Calculated properties

Formula, Space group, System, Method, Ionisation energy [eV]
CoI2O6, No. 4, "(001)-oriented surface, 9.3 Å film", DFT-HSE06, 6.8
Ag2Au2AsF, No. 43, "(010)-oriented surface, 7.1 Å film", DFT-HSE06, 6.0
ScInS2, No. 166, "(11-20)-oriented surface, 5.5 Å film", DFT-PBEsol, 4.3
silver thioarsenate (Ag3AsS4), No. 31, "(100)-oriented surface, 3.9 Å film", BLYP+D3, 4.9